Computed values

SnAg2LaGe [I4mm] | r2SCAN | bulk modulus B 79 GPa